Simulation summary

## sillimanite (Al₂SiO₅) (Pnma), silicon interstitial
DD-RSH-CAM results
transition level above valence band (+4/+3): 4.55 eV
transition level below conduction band (+4/+3): 5.00 eV
transition level above valence band (+1/0): 6.27 eV
transition level below conduction band (+1/0): 3.28 eV
transition level above valence band (0/-3): 8.08 eV
transition level below conduction band (0/-3): 1.47 eV

## rhombohedral KTbS₂ (R3̄m), vacant terbium site
HSE06 results
remark: 4f levels left out
transition level above valence band (-1/-3): 1.50 eV
transition level below conduction band (-1/-3): 1.70 eV

## GeO (Pca21), Ga on Ge's site
r²SCAN+rVV10 with HSE06 band edges results
remark: further charges may be stable
transition level above valence band (0/-1): 1.00 eV
transition level below conduction band (0/-1): 1.72 eV

## cubic Lu₂O₃, oxygen-site chlorine
HSE06 results
transition level above valence band (+1/0): 4.86 eV
transition level below conduction band (+1/0): 0.50 eV
transition level above valence band (0/-1): 5.28 eV
transition level below conduction band (0/-1): 0.07 eV